First-principles data

compound & space group & theory & formation energy [eV/atom] \\
\hline
Cl2 Cs2 Hf1 I4 & C2/m, No. 12 & MS0 & -1.68 \\